Simulation summary

compound & case & functional & shortest Sc-C distance (center to ligand) [Å] & longest Sc-C distance (center to ligand) [Å] & Sc-H distance (center to ligand) [Å] & Cp-Sc-Cp angle [degrees] & Cp-Sc-H angle [degrees] \\
\hline
gaseous ScCp2H & name: bis(cyclopentadienyl)hydridoscandium & ωB97X-D3(BJ) & 2.440 & 2.449 & 1.825 & 141 & 110 \\